When the Se_S–H_i pair in molybdenite (MoS2) in P63/mmc, no. 194 (2H polytype, at the measured lattice, charge +1) is calculated with r2SCAN (remark: such values missed their lab check, which had only other elements), the initial-state S 2p binding-energy shift from the perfect crystal (one atom 0.9 Å from the defect's centre) is 1.87 eV, the initial-state Mo 3d binding-energy shift from the perfect crystal (mean over 3 atoms 2.0 Å from the defect's centre) is 0.38 eV, the initial-state S 2p binding-energy shift from the perfect crystal (mean over 2 atoms 3.3 Å from the defect's centre) is 0.37 eV, the initial-state S 2p binding-energy shift from the perfect crystal (mean over 2 atoms 3.4 Å from the defect's centre) is 0.37 eV, the initial-state S 2p binding-energy shift from the perfect crystal (mean over 6 atoms 3.8 Å from the defect's centre) is 0.36 eV and the initial-state S 2p binding-energy shift from the perfect crystal (mean over 3 atoms 4.5 Å from the defect's centre) is 0.26 eV.
When an Al_Zn center in zinc-blende ZnS in F-43m, no. 216 (charge +1) is calculated with r2SCAN (remark: such values missed their lab check, which had only other elements), the initial-state S 2p binding-energy shift from the perfect crystal (mean over 4 atoms 2.3 Å from the defect's centre) is 0.71 eV and the initial-state Zn 2p binding-energy shift from the perfect crystal (mean over 11 atoms 3.8 Å from the defect's centre) is 0.45 eV.
We ran r2SCAN on the Mo_W–H_i pair in 2H-WS2 in P63/mmc, no. 194 (2H polytype, at the measured lattice, charge -1) (remark: such values missed their lab check, which had only other elements) and found that its initial-state S 2p binding-energy shift from the perfect crystal (one atom 0.6 Å from the defect's centre) is -0.18 eV, its initial-state W 4f binding-energy shift from the perfect crystal (mean over 2 atoms 2.3 Å from the defect's centre) is -0.49 eV, its initial-state S 2p binding-energy shift from the perfect crystal (one atom 2.8 Å from the defect's centre) is -0.52 eV, its initial-state S 2p binding-energy shift from the perfect crystal (mean over 2 atoms 2.9 Å from the defect's centre) is -0.54 eV, its initial-state S 2p binding-energy shift from the perfect crystal (mean over 2 atoms 3.4 Å from the defect's centre) is -0.33 eV and its initial-state S 2p binding-energy shift from the perfect crystal (mean over 2 atoms 3.9 Å from the defect's centre) is -0.18 eV.